Calculated properties

r²SCAN+rVV10 gives Cs2HgZn2SiTe6 (C2/c) a bulk modulus of 24 GPa.
r2SCAN meta-GGA gives a (301)-oriented perovskite CaIrO3 surface a γ_surf of 1.49 J/m².
r2SCAN meta-GGA predicts that a (111)-oriented half-Heusler MgCuSn surface has a γ_surf of 0.98 J/m².
r²SCAN's bands fitted to HSE06's (with spin-orbit coupling) gives Cs2KBi (P63/mmc) (temperature: 600, bands: hse06, carriers: holes, doping: 19) a HSE06+SOC band gap of the bands used of 0.24 eV.
DFT (PBEsol) gives Zr2NbVZn (I4mm) an elastic shear modulus of 27 GPa and a Young's modulus of 77 GPa.
r2SCAN meta-GGA gives Lu3MgAs3Te (I-43m) an average volume per atom of 23.8 Å³ per atom.
r2SCAN meta-GGA predicts that Pt5Si3 (Fmmm) has a ρ_calc of 13.98 g/cm^3, an energy above the lowest-energy combination of other phases of 79 meV atom⁻¹, a cohesive energy Ec of 5.97 eV/atom and an electronic density of states at the Fermi level N(EF) of 0.24 per eV per atom.
linear response in r²SCAN predicts that Mo5C2 (C2/c) has a total EPC strength of 0.88.
HSE06 hybrid DFT gives CaP4 (P21/c) a theoretical minimum direct band gap of 1.71 eV.
r2SCAN meta-GGA gives LaMoBO6 (P21) a ρ_calc of 4.90 g/cm^3, an energy above the lowest-energy combination of other phases of 1 meV atom⁻¹ and a cohesive energy Ec of 6.47 eV/atom.
r2SCAN meta-GGA predicts that SrY5P2S4 (P-3m1) has a ρ_calc of 4.42 g/cm^3, an energy above the lowest-energy combination of other phases of 15 meV atom⁻¹, a cohesive energy Ec of 5.62 eV/atom and an electronic density of states at the Fermi level N(EF) of 0.32 per eV per atom.
DD-RSH-CAM with spin-orbit coupling predicts that Cu3In2AlO6 (C2/m) has a theoretical band gap of 2.91 eV.
a thermal average over PBEsol's bands (fitted to HSE06's, with spin-orbit coupling) predicts that CdZnTe2 (P-4m2) (carriers: holes) has a hole conductivity effective mass (HSE06 bands) of 0.491 m₀.
r²SCAN, from the Fermi surface predicts that Sc3P2S (P63/mmc) has a ⟨ħω_p⟩ of 3.44 eV.
r²SCAN+rVV10 gives Al5Sb3Te3 (Pmm2) a bulk modulus of 41 GPa.
r2SCAN meta-GGA gives LaZnSi (P-6m2) an E_form of -0.72 eV/atom.
r2SCAN meta-GGA gives Mo3As2Te2 (R3m) an Allen-Dynes logarithmic average frequency ωln calculated with the r2SCAN functional of 16.0 meV, a defect-free London length λL with the r2SCAN functional of 92 nm, a r2SCAN superconducting coherence length in the clean limit of 817 nm and a r2SCAN product λ⟨ω²⟩ of EPC constant and mean square phonon frequency of 174 meV².
r2SCAN meta-GGA predicts that Y2Ru3Ge (R-3m) (remark: the magnetic order is undecided) has a highest magnetic moment on any atom of 0.81 μB, a volume magnetization μ0M of 0.22 T, a modulus of the electron spin polarization P(EF) of 3 % and a FM stabilisation energy against the most favourable competing order of 1 meV per magnetic atom.
r2SCAN meta-GGA gives TiTa4W4Sn (R3m) a ρ_calc of 15.77 g/cm^3, an energy above the lowest-energy combination of other phases of 83 meV atom⁻¹, a cohesive energy Ec of 7.24 eV/atom and an electronic density of states at the Fermi level N(EF) of 0.75 per eV per atom.
r2SCAN meta-GGA gives AgGaGeSiAs4 (I-4) a ρ_calc of 5.24 g/cm^3, an energy above the lowest-energy combination of other phases of 61 meV atom⁻¹ and a cohesive energy Ec of 3.33 eV/atom.
HSE06 hybrid DFT gives Sc3TaS7 (R-3) a theoretical band gap of 1.13 eV.
r²SCAN with independent particles and HSE06's gap, where absorption reaches 1 per μm predicts that Li2MgSiTe4 (I-4) (gap: HSE06, wavelength: 248, thickness: 500) (remark: by direct transitions alone, 0.33 eV above the indirect gap) has an optical absorption edge taken at α = 1 μm⁻¹ of 2.90 eV.
a calculation of the electrons' pair interaction (RPA screening on LDA's bands, with Morel-Anderson retardation) predicts that LuS (P-6m2) has a Morel–Anderson pseudopotential for 25 meV phonons of 0.20.
AMSET without the carriers' screening of phonons (r²SCAN's bands fitted to HSE06's, with spin-orbit coupling) gives tetradymite-type Bi2Te2Se (temperature: 600, bands: hse06, carriers: holes, doping: 19) an inverse hole lifetime due to polar phonons in the impurity-free crystal at 600 K of 124.4 per ps and a p-type Seebeck coefficient S (10¹⁹ cm⁻³, 600 K, AMSET) of 248 uV/K.
r2SCAN meta-GGA predicts that Li3Ag2F4 (P-3m1) has an absolute ratio of negative- to positive-Grüneisen mode contributions to thermal expansion at 300 K, calculated with r²SCAN of 0.00 %, a r2SCAN full-QHA average linear CTE at 300 K of 38.9 ppm/K and a tensile modulus × squared mean CLTE (300 K, r2SCAN) of 88.7 J/(m³ K²).
r2SCAN meta-GGA predicts that CaY3O2N2 (R-3m) has a plasma energy (minimum over polarisation directions) of 1.24 eV, a ratio of the second-largest to the largest principal plasma energy of 1, a fraction of incident solar radiation absorbed by a flat surface of 47 %, a visible light transmission (VLT) at 10 nm film thickness of 94 %, a plasmonic figure of merit −ε′/ε″ at 633 nm of 1.47 and a reflectance at 633 nm of 56 %.
r²SCAN+rVV10 gives PbThN2 (R-3m) an average volume per atom of 18.2 Å³ per atom.
r2SCAN meta-GGA predicts that La3ScAl2O9 (P-3c1) has a total (electronic + ionic) dielectric constant of 30.1.
rev-vdW-DF2 gives Nb2S (P4/mmm) an average volume per atom of 16.9 Å³ per atom.
HSEsol predicts that CsHgScSe3 (P3m1) (remark: without LO-TO splitting) has a top zone-centre optical mode of 271 cm^-1.
r2SCAN meta-GGA predicts that SnTe (Pnma) has a magnetization M of 0.00 μB per atom.
r²SCAN+D4 gives ZrBr2 (P63/mmc) an average volume per atom of 25.4 Å³ per atom.